At the r²SCAN level, monoclinic Mg₈Ir₂Zn [C2/m] shows a rigidity modulus of 33.0 GPa, a modulus of elasticity of 84.5 GPa, a Poisson's ratio of 0.28, a crystal density of 5.36 g/cm3, a bulk modulus of 62.6 GPa and an A^U of 1.8.

According to r²SCAN, Ruddlesden–Popper Li₂SrTa₂O₇ [Cmcm] has a rigidity modulus of 90.1 GPa, a modulus of elasticity of 219 GPa, a Poisson's ratio of 0.22, a crystal density of 6.78 g/cm3, a bulk modulus of 111 GPa and an A^U of 0.95.

At the r²SCAN level, Mn2CuGe2 [Pmma] shows a rigidity modulus of 61.4 GPa, a modulus of elasticity of 152 GPa, a Poisson's ratio of 0.24, a crystal density of 7.31 g/cm3, a bulk modulus of 96.3 GPa and an A^U of 0.31.

According to r²SCAN, tetragonal CeRuAsO [P4/nmm] has a rigidity modulus of 55.4 GPa, a modulus of elasticity of 139 GPa, a Poisson's ratio of 0.26, a crystal density of 8.02 g/cm3, a bulk modulus of 85.3 GPa and an A^U of 1.1.

According to r2SCAN+rVV10, Ba2PI [R-3m] has a rigidity modulus of 16.4 GPa, a modulus of elasticity of 41.6 GPa, a Poisson's ratio of 0.27, a crystal density of 4.50 g/cm3, a bulk modulus of 29.5 GPa and an A^U of 0.90. Experiment gives Ba2PI (R-3m) a density of 4.48 g/cm³ (anti-α-NaFeO2 type).

According to r²SCAN, hexagonal Sc₃V₂Si₃ [P6₃/mcm] has a rigidity modulus of 88.7 GPa, a modulus of elasticity of 206 GPa, a Poisson's ratio of 0.16, a crystal density of 4.00 g/cm3, a bulk modulus of 99.4 GPa and an A^U of 0.15.

According to r²SCAN, cubic CaPt₂In₃ [Pn3̄m] has a rigidity modulus of 18.3 GPa, a modulus of elasticity of 51.1 GPa, a Poisson's ratio of 0.40, a crystal density of 9.24 g/cm3, a bulk modulus of 83.9 GPa and an A^U of 0.98.

According to r²SCAN, hexagonal Fe₃SnGe₂ [P6/mmm] has a rigidity modulus of 59.9 GPa, a modulus of elasticity of 153 GPa, a Poisson's ratio of 0.28, a crystal density of 7.62 g/cm3, a bulk modulus of 116 GPa and an A^U of 0.59.